Simulation summary

compound, space group, theory, result
ordered Ba0.8Sr0.2, R-3m, DFT-r2SCAN, average volume per atom 65.5 A^3/atom
RbCuI2Cl6, P-1, r²SCAN+rVV10, nearest-neighbour bond length d(Cu–Cl) 2.17 angstrom; nearest-neighbour bond length d(I–Cl) 2.45 angstrom; nearest-neighbour bond length d(Rb–Cl) 3.24 angstrom
Sc5Sn3Se, P6_3/mcm, DFT-r2SCAN, wavelength of the dip in R(λ) 410 nm; dip reflectance 41 %
PuAuBi2, P4/nmm, r²SCAN+rVV10, electron occupation of the 6d subshell per plutonium atom 2.4; electron occupation of the 5f subshell per plutonium atom 5.5; occupied Pu 5f band centre relative to E_F -0.92 eV; electron occupation of the 5d subshell per gold atom 9.6; occupied Au 5d band centre relative to E_F -4.74 eV; electron occupation of the 6s subshell per bismuth atom 1.7
Na15Pb4, I-43d, DFT-r2SCAN, interband contribution to ε_2 at 0.5 eV 9.6; interband contribution to ε_2 at 0.75 eV 10; interband contribution to ε_2 at 1 eV 21; interband contribution to ε_2 at 1.25 eV 29; interband contribution to ε_2 at 1.5 eV 25; interband contribution to ε_2 at 2 eV 16
chalcopyrite ZnSnAs2, I-42d, r²SCAN+rVV10, energy offset between the first and second valence bands 0.00 eV
FeCoRhPt, I-4m2, DFT-r2SCAN, density of states at the Fermi energy including spin-orbit interaction 0.57 per eV per atom; SOC-corrected cohesive energy 5.08 eV/atom
Rb2Ce2PaSe6, C2/m, r²SCAN+rVV10, net magnetic moment μ 0.09 μB per atom
Sr3Sn2O7, I4/mmm, DFT-r2SCAN, stiffness coefficient c11 268 GPa; stiffness coefficient c12 63.9 GPa; stiffness coefficient c13 83.3 GPa; stiffness coefficient c33 263 GPa; stiffness coefficient c44 74.1 GPa; stiffness coefficient c66 75.2 GPa
Li4Pt3O8, R-3m, DFT-r2SCAN, electron effective mass 1.20 mₑ
Sr2ZrTaO6, C2/m, DFT-r2SCAN, mean Bader basin volume V_Bader of Sr 16.5 Å3; mean Bader basin volume V_Bader of Zr 10.4 Å3; mean Bader basin volume V_Bader of Ta 9.5 Å3; mean Bader basin volume V_Bader of O 13.7 Å3
Fr2Pb2Ge2O7, P-3m1, DFT-r2SCAN, r2SCAN E_g w/o SOC 3.78 eV
KTaV2O8, Pnma, DFT-r2SCAN, bulk modulus K 27 GPa
ordered ScGa0.5Al0.5, Pmma, DFT-r2SCAN, magnitude of e²qQ/h at the Al site 0.420 MHz; highest Al NQR frequency 0.124 MHz
CoPtF6, R-3, r²SCAN+U, magnetic moment at the Co site 2.64 μB
Zr8C3As2N3, P-3m1, DFT-r2SCAN, real part of the dielectric constant at a wavelength of 633 nm -6.6; imaginary relative permittivity (2nk) at 633 nm 16
RbFeRu2O8, C2/m, r²SCAN+U, energy above the ground-state hull 91 meV per atom; mass density 4.01 g/cm^3
ZrIr6Al5, Cmmm, DFT-r2SCAN, shear elastic modulus 109 GPa; E-modulus 284 GPa; lateral contraction ratio ν 0.30; mass density 13.4 g/cm^3; incompressibility K 238 GPa; elastic anisotropy index Aᵁ 0.51
AuSeO3, P-1, r²SCAN+rVV10 shifted to the HSE06 gap, "calculated onset energy in excess of the band gap E_g 0.19 eV; E_onset (direct absorption, α = 10/μm) 2.64 eV; α_dir(589 nm) 0.00 per μm; η_max of an ideal 0.5 μm thick solar cell (direct transitions only) 12.0 %"
BaLaMg2, Pmm2, DFT-r2SCAN, width of the hyperbolic region 0.00 eV; ⟨ε_2^inter⟩ (800–2500 nm) 34
LiNbAs2O6, C2, DFT-r2SCAN, electron effective mass along a direction 3° from [100] 2.2 mₑ; m_e*[010] 5.3 mₑ; effective mass of electrons at an angle of 3° to the normal of the ab plane 13 mₑ
Dy2Cu12Ga5, R-3m, DFT-r2SCAN, density of electronic states at ε_F 0.41 per eV per atom
SrLa8Co4, I4/m, DFT-r2SCAN, spectral reflectance R(λ) at 450 nm 55 %; spectral reflectance R(λ) at 550 nm 56 %; spectral reflectance R(λ) at 633 nm 57 %; spectral reflectance R(λ) at 650 nm 58 %
Pt3ZnAl2, P4/mmm, DFT-r2SCAN, interband contribution to ε_2 at 3 eV 12; interband contribution to ε_2 at 5 eV 6.3
Tl3Sc(BO3)2, P-3m1, DFT-r2SCAN, electron DOS mass m_de 2.6 mₑ; effective density of states in the conduction band at 300 K 1.1e+20 per cm³; splitting between the lowest and second-lowest conduction bands 0.21 eV; valence-band hole effective mass 2.6 mₑ; valence band DOS mass 4.5 mₑ; valence-band effective DOS at 300 K 2.4e+20 per cm³
GdMoB4, Pbam, DFT-r2SCAN, magnetic moment at the Gd site 6.97 μB
CuV2O6, C2/c, DFT-HSE06, calculated E_g 3.62 eV
CaEuSe2, R-3m, r²SCAN+rVV10, average volume per atom 27.1 A^3/atom
Ti3Rh2IrGa3, P-62m, DFT-r2SCAN, ρλ along the worst axis 51.3 ×10⁻¹⁶ Ω m²
Eu2Zn(BO3)2, C2/m, DFT-r2SCAN, net magnetic moment μ 1.27 μB per atom
Y2NiGa8, P4/mmm, DFT-r2SCAN, mean Bader basin volume V_Bader of Y 14.9 Å3; mean Bader basin volume V_Bader of Ni 14.2 Å3; mean Bader basin volume V_Bader of Ga 19.0 Å3
ordered K0.5Na0.5CeBr4, P2/m, r²SCAN+U, electron occupation of the 3p subshell per potassium atom 6.0; normalized first moment of the occupied K 3p projected density of states about the VBM -12.60 eV; electron occupation of the 5d subshell per cerium atom 1.5; electron occupation of the 4f subshell per cerium atom 1.2; normalized first moment of the occupied Ce 4f projected density of states about the VBM -0.14 eV; electron occupation of the 4p subshell per bromine atom 5.5